Calculated properties

| formula | space group | theory | result |
|---|---|---|---|
| GaZnTiHf | I$\bar{4}$m2 | PBEsol | elastic constant C13 105.1 GPa; elastic constant C33 168.8 GPa; elastic constant C44 99.67 GPa; Drude plasma energy (mean over directions) 3.722 eV; Drude plasma energy (in the basal plane) 4.209 eV; Drude plasma energy (along c) 2.478 eV |
| AlPdNb | P6$_3$/mmc | SevenNet-0 (machine-learned potential) | bulk modulus 180 GPa |